Calculations on half-Heusler LuNiBi (111) (non-spin-polarized) with r2SCAN+rVV10 (remark: may be polar) yield a γ_surf of 1.69 J/m^2.
Calculations on GaSe with Cd impurities at 10^19 cm⁻³, grown at 900 °C under conditions corresponding to 1 on a scale from anion-poor (0) to anion-rich (1) with HSE06 defect energies yield an acceptor ionization energy E_A of 0.256 eV.
With r2SCAN, we obtain for the (110) surface of L10 PdZn [P4/mmm] a γ_surf of 1.50 J/m^2.
With vdW-DF3-opt2, we obtain for Pb₂Cd(BO₃)₂ [R-3] a mass density of 6.36 g/cm3.